First-principles data

[r²SCAN] Ba2SrIrO6 (space group Fm-3m, no. 225): magnetic moment = 0.3 μB per atom